Task: estimate the HISS result for CaTiIr$_{2}$Ge [No. 119].
Answer: density of states within about 0.2 eV of the Fermi level 0.379 states/eV per atom

Q: What does LDA give for MgZr$_{2}$Sn [No. 139]?
A: The density of states within about 0.2 eV of the Fermi level is 0.592 states/eV per atom and the mean Fermi velocity is 4.297 10⁵ m/s.

Task: estimate the HSEsol result for Rh$_{2}$CuAl [No. 225].
Answer: density of states within about 0.2 eV of the Fermi level 0.471 states/eV per atom and mean Fermi velocity 7.113 10⁵ m/s

Task: estimate the r2SCAN result for Ga3B2P3Sb2 [R3m] (-0.5% biaxial strain in the (0001) plane).
Answer: density of states within about 0.2 eV of the Fermi level 0.108 states/eV per atom, energy relative to the unstrained cell 0.577 meV/atom and mean in-plane stress, positive in tension -0.904 GPa

Task: estimate the rev-vdW-DF2 result for β-LiAl [Fd-3m] (+2.25% biaxial strain in the (110) plane).
Answer: density of states within about 0.2 eV of the Fermi level 0.187 states/eV per atom, mean Fermi velocity 5.637 10⁵ m/s, energy relative to the unstrained cell 5.686 meV/atom and mean in-plane stress, positive in tension 2.463 GPa

Q: What does PBEsol give for MgGa [No. 166]?
A: The density of states within about 0.2 eV of the Fermi level is 0.362 states/eV per atom, the mean Fermi velocity is 11.78 10⁵ m/s, the Drude plasma energy (mean over directions) is 9.199 eV, the Drude plasma energy (in the basal plane) is 9.552 eV, the Drude plasma energy (along c) is 8.451 eV and the resistivity times mean free path, ρλ (mean over directions) is 7.646 10⁻¹⁶ Ω m².

Task: estimate the PBEsol result for Sc$_{3}$NiZn$_{2}$ [No. 123].
Answer: density of states within about 0.2 eV of the Fermi level 0.776 states/eV per atom, shear modulus (Hill average) 43.09 GPa, Young's modulus (Hill average) 112.0 GPa, elastic constant C11 132.2 GPa, elastic constant C12 78.21 GPa and elastic constant C13 75.06 GPa

Q: What does r2SCAN give for ZrO (zirconium monoxide) [No. 129]?
A: The density of states within about 0.2 eV of the Fermi level is 0.248 states/eV per atom and the mean Fermi velocity is 4.540 10⁵ m/s.

Q: What does AM05 give for AlNiCu [No. 99]?
A: The density of states within about 0.2 eV of the Fermi level is 0.505 states/eV per atom.

Q: What does OFR2 give for Y$_{2}$Si [No. 63]?
A: The density of states within about 0.2 eV of the Fermi level is 0.498 states/eV per atom.

Q: What does optB88-vdW give for Y$_{2}$PdAg [No. 123] ((110) in-plane biaxial strain of +1%)?
A: The density of states within about 0.2 eV of the Fermi level is 0.795 states/eV per atom, the energy relative to the unstrained cell is 1.567 meV/atom and the mean in-plane stress, positive in tension is 1.112 GPa.

Task: estimate the r²SCAN+SOC result for ZrPtGeSi [No. 31].
Answer: density of states within about 0.2 eV of the Fermi level 0.338 states/eV per atom

Q: What does LDA give for CsCl-type PdIn (+0.8% [110] uniaxial strain)?
A: The density of states within about 0.2 eV of the Fermi level is 0.346 states/eV per atom, the mean Fermi velocity is 10.04 10⁵ m/s, the energy relative to the unstrained cell is 0.201 meV/atom and the uniaxial stress, positive in tension is 0.711 GPa.

Task: estimate the rev-vdW-DF2 result for HfTaWMo [Pm] (on the lattice of TiTaWMo).
Answer: density of states within about 0.2 eV of the Fermi level 0.928 states/eV per atom and mean Fermi velocity 4.608 10⁵ m/s

Q: What does LAK give for Ba$_{2}$Au [No. 38]?
A: The density of states within about 0.2 eV of the Fermi level is 0.834 states/eV per atom and the mean Fermi velocity is 3.676 10⁵ m/s.

Q: What does HSE06 give for NbVC [No. 129]?
A: The density of states within about 0.2 eV of the Fermi level is 0.323 states/eV per atom.

Task: estimate the PBEsol result for TaB (tantalum monoboride) [No. 63].
Answer: density of states within about 0.2 eV of the Fermi level 0.210 states/eV per atom, mean Fermi velocity 6.586 10⁵ m/s, Drude plasma energy (mean over directions) 5.130 eV and resistivity times mean free path, ρλ (mean over directions) 14.00 10⁻¹⁶ Ω m²

Task: estimate the PBEsol result for LaAuSn [No. 186] ((0001) in-plane biaxial strain of +1%) (remark: doubtful: the average over energy may be far from the value at the Fermi level itself, and can even change the other way).
Answer: density of states within about 0.2 eV of the Fermi level 0.216 states/eV per atom

Task: estimate the LDA result for In$_{3}$AlN$_{3}$Sb [No. 8].
Answer: density of states within about 0.2 eV of the Fermi level 0.047 states/eV per atom

Q: What does PBEsol give for NbTaMo$_{4}$ [No. 35]?
A: The density of states within about 0.2 eV of the Fermi level is 0.544 states/eV per atom, the shear modulus (Hill average) is 101.7 GPa, the Young's modulus (Hill average) is 268.8 GPa, the Drude plasma energy (mean over directions) is 7.301 eV, the resistivity times mean free path, ρλ (mean over directions) is 7.696 10⁻¹⁶ Ω m² and the Poisson's ratio (Hill average) is 0.322.

Task: estimate the r2SCAN result for AgInSe$_{2}$ (silver indium selenide) [No. 166] ((11$\bar{2}$0) in-plane biaxial strain of +1.5%).
Answer: density of states within about 0.2 eV of the Fermi level 0.195 states/eV per atom, mean Fermi velocity 3.263 10⁵ m/s, energy relative to the unstrained cell 3.213 meV/atom and mean in-plane stress, positive in tension 1.484 GPa

Task: estimate the LAK result for MgZrRu$_{4}$ [No. 216] (in the MgZrCo$_{4}$ lattice).
Answer: density of states within about 0.2 eV of the Fermi level 0.744 states/eV per atom

Q: What does LDA give for CaPdAl$_{6}$ [No. 123]?
A: The density of states within about 0.2 eV of the Fermi level is 0.293 states/eV per atom.

Task: estimate the LDA result for Au$_{6}$In [No. 123] (in the Au$_{6}$Ag lattice).
Answer: density of states within about 0.2 eV of the Fermi level 0.300 states/eV per atom